Simulation summary

According to Boltzmann equation in PET-MAD, on a structure that the potential relaxed and DFT didn't, tetragonal BeMgTe2 (space group I-42d, tetragonal) (temperature: 300) has a relative coherence contribution to the lattice thermal conductivity at 300 K (BTE, machine-learned potential) of 0.77 %, a proportion of heat-carrying phonon scattering due to 4-phonon interactions at 300 K (Peierls-Boltzmann equation, machine-learning force field) of 14.0 %, a phonon MFP at 50% of cumulative κL at 300 K from the Boltzmann transport equation with an MLIP of 111.0 nm, an a-axis lattice thermal conductivity at 300 K (BTE, machine-learned potential) of 18.04 W/(m K), a MLIP-based phonon thermal conductivity in the b direction at 300 K from Boltzmann transport theory of 18.04 W/(m K) and a κph ∥ c (300 K, BTE, ML potential) of 15.71 W/(m K).